At the Boltzmann equation in r2SCAN level, Lu₂O₄Sr (Cmcm) shows a share of the lattice thermal conductivity that is tunnelling between modes at 300 K by the Boltzmann equation in r2SCAN of 3.70 %, a ratio of the best direction's lattice thermal conductivity to the worst's at 300 K by the Boltzmann equation in r2SCAN of 1.96, a lattice thermal conductivity in its worst direction at 300 K by the Boltzmann equation in r2SCAN of 6.34 W/(m K), a mean width of the phonons, as a share of their frequency, at 300 K by the Boltzmann equation in r2SCAN of 1.93 % and a mean lattice thermal conductivity in r2SCAN at 300 K of 8.9 W/(m K).
According to r2SCAN meta-GGA, Nb2Si (I4/mcm) has a London penetration depth without defects in r2SCAN, with any correction for spin-orbit coupling of 71 nm, a coherence length without defects in r2SCAN, with any correction for spin-orbit coupling of 1041 nm, a product of λ and the phonons' mean square energy in r2SCAN, with any correction for spin-orbit coupling of 189 meV² and a logarithmic mean energy of the phonons that couple of 18.1 meV.
According to r2SCAN meta-GGA, Nb2Cr2C3 (C2/m) has a volume of 11 Å³ per atom.
According to a photodiode's simulation (drift-diffusion, with HSE06's gap and AMSET on r2SCAN's bands), KMo₂O₈Sc (P-3m1) has a photodiode bandwidth of 0.74 GHz, a bandwidth-efficiency product of 0.74 GHz, a saturation current density of 53.0 A/cm² and a quantum efficiency at 193 nm of 100 %.